First-principles data

DFT (r2SCAN) predicts that Ba3Ga3Si2SbO14 in P321 has a median energy of the optical transitions of 11.16 eV.
mBJ gives indium monosulfide (InS) in Pnnm (+3.38% shear strain between [010] and [100]) an onset of strong absorption (10 per μm) of 2.630 eV, a reflectance at 589 nm of 24.67 %, a refractive index at 589 nm of 2.974, an extinction coefficient at 589 nm of 0.000, a refractive index at 193 nm of 1.830 and an extinction coefficient at 193 nm of 1.785.
rev-vdW-DF2 predicts that ordered HfS0.2SeTe0.8 in P3m1 has a density of states within about 0.4 eV of the Fermi level of 0.258 states/eV per atom.
rev-vdW-DF2 gives ordered Ga0.75Al0.25Te0.25Se0.75 in P3m1 a volume of 26.4 Å³/atom.
SOGGA11 gives Hf3GeN2 in P63/mmc a formation energy of -1.43 eV/atom.
DFT (r2SCAN) predicts that Ir3Si in I4/mcm (+1.5% biaxial strain in the (001) plane) has a density of states within about 0.2 eV of the Fermi level of 0.594 states/eV per atom, an energy relative to the unstrained cell of 9.147 meV/atom and a mean in-plane stress, positive in tension of 6.849 GPa.
BLYP gives ZrW2AlC4 in C2/m a density of states within about 0.2 eV of the Fermi level of 0.326 states/eV per atom.
DFT (r2SCAN) gives ordered Cs0.5Li1.5S in P-4m2 a volume of 23.7 Å³/atom.
SevenNet-l3i5+D3(BJ) (machine-learned potential) predicts that KAlTe2 in P42/m (remark: without LO-TO splitting) has a highest zone-center phonon of 316 cm-1.
DFT (r2SCAN) gives zinc-blende SiGe in F-43m a shear modulus (Hill average) of 64.30 GPa, a Young's modulus (Hill average) of 154.0 GPa, an elastic constant C11 of 149.0 GPa, an elastic constant C12 of 52.75 GPa and an elastic constant C44 of 78.07 GPa.
DFT (r2SCAN) gives PtSbSe in P3m1 a volume of 22.1 Å³/atom.
MEAM (force field) predicts that CrFe2Ni9 in P4/mmm has a lowest optical phonon at the zone centre (negative if imaginary) of 104.6 cm⁻¹.
DFT-PBEsol gives Zr3Nb3Ir2 in Pmm2 a density of states within about 0.2 eV of the Fermi level of 0.823 states/eV per atom.
PBEsol+DMFT predicts that ordered VS0.25Se1.5Te0.25 in Cm (on the lattice of Mo4SSe6Te) has a largest lasting moment of a d shell in the paramagnet of 0.652 μB, a largest instantaneous moment of a d shell of 1.912 μB and a mass enhancement of the quasiparticles of 1.602.
DFT-PBEsol predicts that PbMg2Se2Te in P3m1 has a computed smallest direct gap of 1.299 eV.
TPSS gives Fe2Co2Ni in R3m (-1.2% biaxial strain in the (0001) plane) a density of states within about 0.2 eV of the Fermi level of 0.952 states/eV per atom, a spin polarisation near the Fermi level of -39.54 % and a largest spin moment on one atom of 2.424 μB.
rSCAN predicts that ordered BaSn0.5Ge0.5O3 in P4/mmm (-1.2% biaxial strain in the (001) plane) has a volume of 12.9 Å³/atom.
DFT (r2SCAN) gives In3Al2P3As2 in R3m (at 4 GPa) a lattice constant a of 4.036 Å, a lattice constant c of 49.66 Å, a density of 4.559 g/cm³, a mean distance to the nearest neighbour of 2.443 Å, a shortest distance from P to its first shell of neighbours of 2.322 Å and a longest distance from P to its first shell of neighbours of 2.527 Å.
rev-vdW-DF2 gives Ca3Ag2Sn2As4 in P-3m1 (-0.5% biaxial strain in the (0001) plane) a volume of 25.0 Å³/atom.
DFT-PBEsol predicts that Ba2SbBr in R-3m (on the lattice of Ba2BiBr) has a bulk modulus of 21 GPa.
DFT (r2SCAN) predicts that TiPdGe in P-62m (+2% uniaxial strain along [1-100]) has a density of states within about 0.2 eV of the Fermi level of 0.411 states/eV per atom, an energy relative to the unstrained cell of 2.746 meV/atom and a uniaxial stress, positive in tension of 2.941 GPa.
BEEF-vdW predicts that ordered Mo2Si0.5Ge0.5 in Pmc21 has a formation energy of -0.02 eV/atom.
DFT (r2SCAN) gives CaLa2ZrO6 in R3 (remark: doubtful) a hole mass (harmonic mean over directions) of 2.405 m_e.
N12 predicts that K2ZrTaO6 in Fm-3m has a volume of 13.4 Å³/atom.